Calculated properties

crystal  system  method  remark  result
NH<sub>3</sub>(ad) → NH<sub>2</sub>(ad) + H(ad) on Cp/Ru(10-15) (Cp precoverage 1.8 × 10¹⁴ cm⁻²)  in-plane cell area 1.69 nm²  harmonic transition-state theory on RPBE//rev-vdW-DF2  -  log10 k<sub>fwd</sub> (s⁻¹) at 200 °C 4.0; log10 k<sub>fwd</sub> (s⁻¹) at 300 °C 5.6; log10 k<sub>fwd</sub> (s⁻¹) at 400 °C 6.6; log10 of the reverse reaction rate per site in s⁻¹ at unit coverages and 300 °C -1.2
surface reaction CH<sub>3</sub>C(O)O* + O* ⟶ CH<sub>2</sub>C(O)O* + OH* on the Rh(100) slab  -  harmonic transition-state theory on r2SCAN+rVV10//rev-vdW-DF2  the same calculation in rev-vdW-DF2 missed its lab check on barriers  log10(k<sub>f</sub>/s⁻¹) at 200 °C, per site at unit coverages 2.5; log10(k<sub>f</sub>/s⁻¹) at 300 °C, per site at unit coverages 3.9; log10(k<sub>f</sub>/s⁻¹) at 400 °C, per site at unit coverages 4.9; log10 of the reverse reaction rate per site in s⁻¹ at unit coverages and 300 °C 4.2
the reaction AlH(Cp)* → Al(Cp)* + H* on Al/Ru-terminated RuAl(110)  -  harmonic transition-state theory on r2SCAN+rVV10//rev-vdW-DF2  the same calculation in rev-vdW-DF2 missed its lab check on barriers; an adsorbate's ring lies on the surface, and has nearly left its metal; the slab's lower magnetic state isn't used  log10 k<sub>fwd</sub> (s⁻¹) at 200 °C 12.0; log10 k<sub>fwd</sub> (s⁻¹) at 300 °C 12.2; log10 k<sub>fwd</sub> (s⁻¹) at 400 °C 12.4
the reaction Al(CH3)2Cl* → Al(CH3)Cl* + CH3* on Al/Cu-terminated θ-CuAl2(101)  -  harmonic transition-state theory on rev-vdW-DF2  this method missed its lab check on barriers  log10 k<sub>fwd</sub> (s⁻¹) at 200 °C 7.8; log10 k<sub>fwd</sub> (s⁻¹) at 300 °C 8.6; log10 k<sub>fwd</sub> (s⁻¹) at 400 °C 9.2; log10 of the reverse reaction rate per site in s⁻¹ at unit coverages and 300 °C 8.6; log₁₀ of the surface reaction probability per collision from the gas phase at 300 °C 0.0
reaction Mo(PhEt)* → Mo* + PhEt* on Mo(321)  PhEt: ethylbenzene  harmonic transition-state theory on RPBE//rev-vdW-DF2  an adsorbate's ring lies on the surface, and has nearly left its metal; the barrier may be too low, as DFT didn't follow the whole path  log10 k<sub>fwd</sub> (s⁻¹) at 200 °C 4.8; log10 k<sub>fwd</sub> (s⁻¹) at 300 °C 6.3; log10 k<sub>fwd</sub> (s⁻¹) at 400 °C 7.4
reaction ZrBr* + H* → Zr* + HBr* on Si-terminated ZrSi2(021) (axes c < a < b)  -  harmonic transition-state theory on RPBE//rev-vdW-DF2  the path's real top is probably higher; probably too high; only an estimate, as no saddle converged  log10(k<sub>f</sub>/s⁻¹) at 200 °C, per site at unit coverages -15.4; log10(k<sub>f</sub>/s⁻¹) at 300 °C, per site at unit coverages -10.2; log10(k<sub>f</sub>/s⁻¹) at 400 °C, per site at unit coverages -6.6
formation of cyclo[C(CH<sub>2</sub>CH<sub>3</sub>)CH<sub>2</sub>CH<sub>2</sub>CHCH]* and H* from cyclo[C(CH<sub>2</sub>CH<sub>3</sub>)CH<sub>2</sub>CH<sub>2</sub>CH<sub>2</sub>CH]* on the CoSi<sub>2</sub>(110) facet with Co/Si termination  -  harmonic transition-state theory on r2SCAN+rVV10//rev-vdW-DF2  the same calculation in rev-vdW-DF2 missed its lab check on barriers  log10 k<sub>fwd</sub> (s⁻¹) at 200 °C 6.7; log10 k<sub>fwd</sub> (s⁻¹) at 300 °C 7.9; log10 k<sub>fwd</sub> (s⁻¹) at 400 °C 8.6; log10 of the reverse reaction rate per site in s⁻¹ at unit coverages and 300 °C 9.0; log₁₀ of the surface reaction probability per collision from the gas phase at 300 °C -0.1
dissociation of adsorbed HCHO into adsorbed HCO and H on Ir(100)  -  harmonic transition-state theory on RPBE//rev-vdW-DF2  -  log10 k<sub>fwd</sub> (s⁻¹) at 200 °C 13.0; log10 k<sub>fwd</sub> (s⁻¹) at 300 °C 13.1; log10 k<sub>fwd</sub> (s⁻¹) at 400 °C 13.1; log10 of the reverse reaction rate per site in s⁻¹ at unit coverages and 300 °C 6.1; log₁₀ of the surface reaction probability per collision from the gas phase at 300 °C -0.1
the reaction SiH2I2* → SiHI2* + H* on Si-terminated C54-TiSi2(111) precovered with 10.3 Cl per nm²  1.36 nm² cell  harmonic transition-state theory on RPBE//rev-vdW-DF2  the surface itself rearranges; the layer rearranges into a lower form than its reference; the layer has a lower arrangement that the search missed; counts from the reactant's rearranged layer; may include a further rebuilding of the surface; the barrier may be too low, as DFT didn't follow the whole path; the reactant is unbound in this method, so this means little  log10 k<sub>fwd</sub> (s⁻¹) at 200 °C -8.4; log10 k<sub>fwd</sub> (s⁻¹) at 300 °C -4.6; log10 k<sub>fwd</sub> (s⁻¹) at 400 °C -2.0
the reaction SiH3CH3* → CH3* + SiH3* on Si-terminated hexagonal MoSi2(10-11)  -  harmonic transition-state theory on optB88-vdW//rev-vdW-DF2  the same calculation in rev-vdW-DF2 missed its lab check on barriers  log10 k<sub>fwd</sub> (s⁻¹) at 200 °C -7.9; log10 k<sub>fwd</sub> (s⁻¹) at 300 °C -4.5; log10 k<sub>fwd</sub> (s⁻¹) at 400 °C -2.2; log10 of the reverse reaction rate per site in s⁻¹ at unit coverages and 300 °C -8.2; log₁₀ of the surface reaction probability per collision from the gas phase at 300 °C -16.1
the reaction CH3CH2OH* → CH3CH2O* + H* on Pt(111)  -  harmonic transition-state theory on r2SCAN+rVV10//rev-vdW-DF2  the same calculation in rev-vdW-DF2 missed its lab check on barriers  log10 k<sub>fwd</sub> (s⁻¹) at 200 °C 4.8; log10 k<sub>fwd</sub> (s⁻¹) at 300 °C 6.2; log10 k<sub>fwd</sub> (s⁻¹) at 400 °C 7.1; log10 of the reverse reaction rate per site in s⁻¹ at unit coverages and 300 °C 7.5; log₁₀ of the surface reaction probability per collision from the gas phase at 300 °C -2.9
the reaction ZrI4* + AlH3* → AlH3I* + ZrI3* on Al-terminated D023-ZrAl3(110)  -  harmonic transition-state theory on RPBE//rev-vdW-DF2  -  log10(k<sub>f</sub>/s⁻¹) at 200 °C, per site at unit coverages 4.0; log10(k<sub>f</sub>/s⁻¹) at 300 °C, per site at unit coverages 5.5; log10(k<sub>f</sub>/s⁻¹) at 400 °C, per site at unit coverages 6.5; log10 of the reverse reaction rate per site in s⁻¹ at unit coverages and 300 °C 7.1
Si<sub>2</sub>H<sub>6</sub>* dissociation into SiH<sub>3</sub>SiH<sub>2</sub>* and H* on Si-terminated Mo<sub>3</sub>Si(110) with 17.7 preadsorbed F atoms per nm²  in-plane cell area 1.35 nm²  harmonic transition-state theory on r2SCAN+rVV10//rev-vdW-DF2  the same calculation in rev-vdW-DF2 missed its lab check on clean surfaces' barriers; the surface itself rearranges; it may split as it lands; the layer rearranges into a higher form than its reference, and a lower one may exist  log10 k<sub>fwd</sub> (s⁻¹) at 200 °C -18.3; log10 k<sub>fwd</sub> (s⁻¹) at 300 °C -13.3; log10 k<sub>fwd</sub> (s⁻¹) at 400 °C -9.7
the reaction CH3CH(CH3)NCHCHNC(CH3)CH3* → CH3CH(CH3)NCHCHNC(CH2)CH3* + H* on Ni/Si-terminated NiSi(010) (axes b < a < c)  -  harmonic transition-state theory on RPBE//rev-vdW-DF2  may include a sideways shift of the top layer, which this method favours  log10 k<sub>fwd</sub> (s⁻¹) at 200 °C 3.8; log10 k<sub>fwd</sub> (s⁻¹) at 300 °C 5.4; log10 k<sub>fwd</sub> (s⁻¹) at 400 °C 6.6; log10 of the reverse reaction rate per site in s⁻¹ at unit coverages and 300 °C 0.2
reaction Ni(CH2CHCH2)(Cp)* + H* → Ni(CH2CHCH2)* + CpH* on Al-terminated NiAl(100)  -  harmonic transition-state theory on r2SCAN+rVV10//rev-vdW-DF2  the same calculation in rev-vdW-DF2 missed its lab check on barriers; only an estimate, as no saddle converged  log10(k<sub>f</sub>/s⁻¹) at 200 °C, per site at unit coverages 2.4; log10(k<sub>f</sub>/s⁻¹) at 300 °C, per site at unit coverages 4.3; log10(k<sub>f</sub>/s⁻¹) at 400 °C, per site at unit coverages 5.6; log10 of the reverse reaction rate per site in s⁻¹ at unit coverages and 300 °C -2.8
reaction HfCpCl3* + H* → HfCl3* + CpH* on Hf/N-terminated HfN(100)  -  harmonic transition-state theory on r2SCAN+rVV10//rev-vdW-DF2  the same calculation in rev-vdW-DF2 missed its lab check on barriers; the saddle is only one stage's, and another may be higher; DFT didn't follow the whole path  log10(k<sub>f</sub>/s⁻¹) at 200 °C, per site at unit coverages -4.5; log10(k<sub>f</sub>/s⁻¹) at 300 °C, per site at unit coverages -1.5; log10(k<sub>f</sub>/s⁻¹) at 400 °C, per site at unit coverages 0.7; log10 of the reverse reaction rate per site in s⁻¹ at unit coverages and 300 °C 7.5